[Boltzmann equation in r2SCAN+U, with Mg's mass set to 58.7] MgNiO₂ (R3̄m), temperature: 300, mass of: Mg, mass: 58.7: mean width of the phonons, as a share of their frequency, at 300 K by the Boltzmann equation in r2SCAN+U, with one element's mass changed = 1.66 %, share of the lattice thermal conductivity that is tunnelling between modes at 300 K by the Boltzmann equation in r2SCAN+U, with one element's mass changed = 0.99 %, share of the heat-carrying phonons' scattering that is by four-phonon collisions at 300 K by the Boltzmann equation in r2SCAN+U, with one element's mass changed = 5.6 %, free path beyond which half of the heat is carried at 300 K by the Boltzmann equation in r2SCAN+U, with one element's mass changed = 76.2 nm
[Boltzmann equation in r2SCAN+U, with O's mass set to 51] VO (Pmmn), temperature: 300, mass of: O, mass: 51.0: mean width of the phonons, as a share of their frequency, at 300 K by the Boltzmann equation in r2SCAN+U, with one element's mass changed = 0.40 %, share of the lattice thermal conductivity that is tunnelling between modes at 300 K by the Boltzmann equation in r2SCAN+U, with one element's mass changed = 0.00 %, share of the heat-carrying phonons' scattering that is by four-phonon collisions at 300 K by the Boltzmann equation in r2SCAN+U, with one element's mass changed = 15.0 %, free path beyond which half of the heat is carried at 300 K by the Boltzmann equation in r2SCAN+U, with one element's mass changed = 38.8 nm